DFT results

- monoclinic Sn$_2$GeGa [Cm, No. 8]: DFT (PBEsol) mean bond length between the Ga site and its 5 nearest neighbours 2.831 Å